Calculated properties

AlN, Mg-Li pair (Mg(Al)–Li(Al)), charge -1, spin 1, about Cs symmetry, nucleus: Al with 4 N at 1.87 to 1.91 Å, 5.0 Å from the atom with the most spin by r2SCAN on HSE06 geometries -> quadrupole coupling eQVzz/h of ²⁷Al 5.07 MHz, net spin on the atom (in its Voronoi cell) -0.001 electrons
sapphire (Al2O3), Al-site Re, charge +1, spin 3/2, about C3 symmetry, nucleus: Al with 6 O at 1.84 to 1.99 Å, 3.56 Å from the atom with the most spin, mean of 3 alike by r2SCAN on HSE06 geometries -> quadrupole coupling eQVzz/h of ²⁷Al 2.66 MHz, net spin on the atom (in its Voronoi cell) 0.005 electrons